First-principles data

zincblende GaAs, defect pair of Te replacing As and the Ga vacancy, charge 0, spin 1, about C3v symmetry by PBEsol on HSE06 geometries (remark: the ground state is unsure; probably depends on the cell's size) -> net unpaired spin on all arsenic atoms combined 1.65 electrons, net unpaired spin on all gallium atoms combined 0.34 electrons, net unpaired spin on all tellurium atoms combined 0.02 electrons